DFT results

LAK on r2SCAN geometries gives an O atom (bonded to 2 Ga and 2 Zn; 3.08 Å from the defect) at interstitial H (charge -1; as H on metal; nearest metals In at 1.8 Å, In at 2.8 Å, Ga at 3.0 Å, Zn at 3.2 Å and In at 3.3 Å) in InGaZnO4 in a low-density amorphous state at 5.24 g/cm³ (remark: such values missed their lab check; a learned potential made the glass; usually not the lowest form at this charge; includes a lasting rearrangement of the glass) a quadrupole coupling C_Q of ¹⁷O of 2.47 MHz.